Simulation summary

Nb3Mo3PbGe (#146), +1% uniaxial strain along [0001]
functional: DFT-r2SCAN
unit-cell parameter a: 7.245 Å
unit-cell edge length c: 9.012 Å
volumetric mass density: 10.29 g/cc
average nearest-neighbor distance: 2.592 Å
minimum first-shell distance around Ge: 2.846 Å
largest Ge–ligand distance in the first coordination shell: 2.875 Å

C12H7NO3 (#2), at 3 GPa
functional: HSE06+D3
unit-cell parameter a: 6.557 Å
b-axis length: 6.498 Å
unit-cell edge length c: 10.14 Å
volumetric mass density: 1.793 g/cc
average nearest-neighbor distance: 1.175 Å
minimum first-shell distance around C: 1.077 Å

Nb6MoPd (#139)
functional: vdW-DF-cx
DOS near E_F (about ±0.2 eV): 0.802 states/eV per atom

ordered PbSi0.6Ge0.4 (#8)
functional: PET-OMat-S (machine-learned potential)
volume per atom: 31.2 Å^3/atom

In2BP2As (#119)
functional: DFT-PBEsol
remark: without LO-TO splitting
ω_max(Γ): 577 cm⁻¹

α-Ta5Si3
functional: BLYP+SOC
DOS near E_F (about ±0.4 eV): 0.479 states/eV per atom

ZrSc2Ti3Sn3 (#38)
functional: DFT-PBEsol
remark: without LO-TO splitting
ω_max(Γ): 266 cm⁻¹

FeSi-type PtAl, +0.5% uniaxial strain along [110]
functional: DFT-r2SCAN
DOS near E_F (about ±0.2 eV): 0.193 states/eV per atom
strain energy: 0.253 meV per atom
longitudinal stress in uniaxial tension (+) or compression (−): 1.088 GPa

Ti3MoSi4 (#6), -1.5% biaxial strain in the (001) plane
functional: OFR2
DOS near E_F (about ±0.2 eV): 0.563 states/eV per atom

NbAg2 (#71)
functional: DFT (LDA)
lowest ω_opt(Γ) (< 0 if imaginary): 96.88 cm⁻¹

LuTiNO2 (#74)
functional: DFT-HSE06
remark: doubtful: it includes the strain energy of another functional's geometry
heat of formation: -2.73 eV/atom

Ag2Rh5 (I4/mmm)
functional: PET-OMat-S (machine-learned potential)
lowest ω_opt(Γ) (< 0 if imaginary): 63.32 cm⁻¹

ordered In0.75Ga0.25Te0.75Se0.25 (#8), +0.75% uniaxial strain along [010]
functional: DFT-r2SCAN
DOS near E_F (about ±0.2 eV): 0.395 states/eV per atom
strain energy: 0.186 meV per atom
longitudinal stress in uniaxial tension (+) or compression (−): 0.340 GPa

Co6SiSb (#123), -0.75% uniaxial strain along [001]
functional: DFT-PBEsol
strain energy: 0.471 meV per atom
longitudinal stress in uniaxial tension (+) or compression (−): -1.363 GPa

ordered W0.5Mo0.5Pd2 (#123)
functional: PET-OMat-S (machine-learned potential)
heat of formation: -0.09 eV/atom

TcPt3O6 (#65)
functional: MACE-MPA-0 (machine-learned potential)
arithmetic mean of the Voigt and Reuss shear moduli: 39.30 GPa
isotropic Young's modulus in the Voigt–Reuss–Hill (VRH) scheme: 109.9 GPa
Hill-averaged Poisson ratio: 0.398
longitudinal wave velocity of the polycrystalline aggregate: 4.596 km s⁻¹
aggregate shear-wave velocity V_S: 1.893 km s⁻¹
Debye temperature from elastic wave velocities: 280.2 K

Pb2Ge3HgTe6 (#12)
functional: PET-OMAD-S (machine-learned potential)
volume per atom: 28.4 Å^3/atom

Ba2YAuO6 (#123), P4/mmm order with 67% unlike pairs
functional: DFT (LDA)
remark: doubtful
DOS near E_F (about ±0.4 eV): 0.809 states/eV per atom

ordered NbCoSi0.5Ge0.5 (#115), +1.2% uniaxial strain along [001]
functional: DFT-HSE06
remark: doubtful
m_e*: 1.34 m0

Mg3NbAu4 (#123), +2% biaxial strain in the (001) plane
functional: DFT-PBEsol
volume per atom: 17.3 Å^3/atom

Ti2Al3Ir3 (#166)
functional: DFT (LDA)
remark: doubtful: it includes the strain energy of another functional's geometry
heat of formation: -0.69 eV/atom

GdAu6Si2 (P4/mmm)
functional: PBEsol+SOC
net magnetic moment μ: 0.77 μB/atom

ordered Mg0.4Cd0.4Zn0.2S (#8)
functional: DFT-r2SCAN
remark: doubtful
hole effective mass m_h* harmonically averaged over directions: 0.565 m0

UBi2O6 (#164), +1.5% biaxial strain in the (0001) plane, other dimensions held
functional: DFT-PBEsol
remark: without LO-TO splitting
ω_max(Γ): 627 cm⁻¹